Computed values

- amorphous phase of InGaZnO4 (270 K/ps quench), Ga atom (bonded to 5 O; to 4 O without the defect; 3.30 Å from the defect) at an O vacancy (charge 0; the missing O was bonded to 2 In, 1 Ga and 1 Zn; nearest metals Zn at 1.8 Å, In at 1.9 Å, In at 2.7 Å, Ga at 3.3 Å and Ga at 3.5 Å): DFT (r2SCAN) (remark: not checked against measurements; a learned potential made the glass; includes a lasting rearrangement of the glass; with the core hole its sign may differ) initial-state contribution to the Ga 1s binding energy shift from the average over Ga atoms in the defect-free film 0.12 eV, initial-state Ga 1s core-level binding energy shift relative to the same atom in the defect-free structure -0.11 eV